HISS gives oxygen interstitial in a-InGaZnO4 (at a site where it rests at charge 0 as a peroxide ion, with O bonded to Ga at 2.05 Å, and O bonded to In at 2.15 Å, In at 2.21 Å, In at 2.65 Å) (remark: a learned potential made the glass; not checked against measurements, and a related check on crystals missed; a single hole may be bound too weakly; one site in one model) a transition level below conduction band (0/-1) of 0.81 eV, a transition level below conduction band (-1/-2) of 1.62 eV, a transition level above valence band (0/-1) of 2.62 eV and a transition level above valence band (-1/-2) of 1.81 eV.